Task: estimate the RPBE result for Pt migration along the Σ5 (210)[001] symmetric tilt grain boundary in fcc Rh (remark: the same calculation in r2SCAN missed its lab check).
Answer: activation energy for migration of the Pt–vacancy pair on Rh sites along [001] 1.11 eV, activation energy for migration of the Pt–vacancy pair on Rh sites along [1$\bar{2}$0] 1.32 eV, migration energy of the Pt interstitial or interstitialcy along [001] 1.11 eV and migration energy of the Pt interstitial or interstitialcy along [1$\bar{2}$0] 1.39 eV